Computed values

We ran r2SCAN on TaWOs (P4mm) and found that its magnetic moment per atom is 0.00 μ_B/atom.

When rhombohedral CaSn(BO3)2 (R-3) is calculated with PBE, the magnetic moment per atom is 0.00 μ_B/atom.

When tetragonal Na2MoCl4 (P4/mmm) is calculated with r2SCAN+U+rVV10, the magnetic moment per atom is 0.00 μ_B/atom.

When orthorhombic PNH5Cl (Pmn21) is calculated with r2SCAN+D4, the magnetic moment per atom is 0.00 μ_B/atom.

When triclinic As4OS3·H2O (P1) is calculated with r2SCAN+D4, the magnetic moment per atom is 0.00 μ_B/atom.

When FeHfF6 (P-1) is calculated with r2SCAN, the magnetic moment per atom is 0.00 μ_B/atom.

We ran r2SCAN on tetragonal Ho3InNF (P4/mmm) (remark: 4f moments left out) and found that its magnetic moment per atom is 0.00 μ_B/atom.

When monoclinic Mg2NiMnO4 (Cc) is calculated with r2SCAN+U, the magnetic moment per atom is 0.00 μ_B/atom.

When cubic Fe3Bi (Pm-3m) is calculated with r2SCAN, the magnetic moment per atom is 2.15 μ_B/atom.

When monoclinic vanadium phosphorus trisulfide (C2/m) is calculated with r2SCAN+rVV10, the magnetic moment per atom is 0.00 μ_B/atom.

When hexagonal lithium fluoride (P63/mmc) is calculated with r2SCAN, the magnetic moment per atom is 0.00 μ_B/atom.

We ran HSE06 on CaLa4ON4 (Imm2) and found that its magnetic moment per atom is 0.00 μ_B/atom.

When tetragonal ScIr2Ga (I4/mmm) is calculated with PBE, the magnetic moment per atom is 0.00 μ_B/atom.

When orthorhombic ScCr2B4 (Immm) is calculated with r2SCAN, the magnetic moment per atom is 0.00 μ_B/atom.

When Li2CdMn4N4 (Pmm2) is calculated with r2SCAN (remark: the magnetic order is undecided), the magnetic moment per atom is 0.00 μ_B/atom.

We ran r2SCAN+rVV10 on tetragonal LiCu2TaTe4 (P-42m) and found that its magnetic moment per atom is 0.00 μ_B/atom.

When KLaTe2 (R-3m) is calculated with r2SCAN+rVV10, the magnetic moment per atom is 0.00 μ_B/atom.

When Mo3SI4 (C2/m) is calculated with r2SCAN, the magnetic moment per atom is 0.00 μ_B/atom.

We ran r2SCAN+rVV10 on orthorhombic NaCu2O2 (Pnma) (remark: the magnetic order is undecided) and found that its magnetic moment per atom is 0.00 μ_B/atom.

We ran vdW-DF-cx on body-centered tetragonal boron nitride and found that its magnetic moment per atom is 0.00 μ_B/atom.

When Li2RhF7 (Cccm) is calculated with PBE, the magnetic moment per atom is 0.20 μ_B/atom.

When LuOCl (R-3m) is calculated with HSE06, the magnetic moment per atom is 0.00 μ_B/atom.

We ran r2SCAN on cubic LaAuSi (P213) and found that its magnetic moment per atom is 0.00 μ_B/atom.

When cubic NiReF6 (Pn-3) is calculated with r2SCAN+U, the magnetic moment per atom is 0.12 μ_B/atom.